DFT results

gaseous Mo(CO)5(thf)⁺, doublet, cation of: pentacarbonyl(tetrahydrofuran)molybdenum by ωB97X-D3(BJ) -> Hirshfeld charge on the Mo atom 0.33 e, least positive Hirshfeld charge on one carbonyl ligand 0.05 e, most positive Hirshfeld charge on one carbonyl ligand 0.08 e, Hirshfeld charge on the tetrahydrofuran ligand 0.33 e, Hirshfeld spin population on the Mo atom 0.66, lowest Hirshfeld spin population on one carbonyl ligand 0.03